DFT results

Calculations on Sc3In3GaN7 (space group R3m) (+0.5% biaxial strain in the (0001) plane) with PBEsol yield a V/N of 11.6 Å³ per atom.
Calculations on Al4InPAs4 (space group R3m) (-1.5% [0001] uniaxial strain) with PBEsol yield a V/N of 23.1 Å³ per atom.